{"formula": "clean (0001) surface of cobalt", "case": "surface Co atom (bonded to 9 Co, and to Cl and Si of the adsorbate; 0.1 Å above the adsorbate-free surface's top heavy atom; one of 2 alike) beside the adsorbed product of the step SiCl4 → SiCl3* + Cl*, coverage 1.19 per nm²", "xc": "r²SCAN ΔSCF on r²SCAN+rVV10 geometries", "remark": "its lab check passed, but had no case like this; its calibration, in a metal, may not carry over; the product may have lower forms; about the mean of a spin-split line", "Co 2p3/2 core-level binding energy (CLBE, Fermi-level reference, aligned to one measured peak) [eV]": 778.28}